In the lab, unstrained Ge (4-coordinated, Fd-3m) shows a bulk modulus of 75 GPa. We ran DFT (PBEsol) on Ge (biaxially strained by -0.75% in the (001) plane) and found that its K_0 is 71 GPa.
In the lab, SnO2 (rutile, P42/mnm) shows a bulk modulus of 212.3 GPa. We ran DFT (PBEsol) on anatase-type SnO2 in I41/amd and found that its K_0 is 153 GPa.